r2SCAN with spin-orbit coupling predicts that BaB6 (space group Pm-3m, no. 221) has an energy gap at the r²SCAN level with spin–orbit interaction of 0.03 eV. r2SCAN with spin-orbit coupling gives Bi2TeSe2 (space group R3m) an energy gap at the r²SCAN level with spin–orbit interaction of 0.14 eV. r2SCAN with spin-orbit coupling predicts that LiAgHg2CdTe4 (space group P-42m) has an energy gap at the r²SCAN level with spin–orbit interaction of 0.00 eV. r2SCAN with spin-orbit coupling gives GeS (space group C2/m) an energy gap at the r²SCAN level with spin–orbit interaction of 0.00 eV.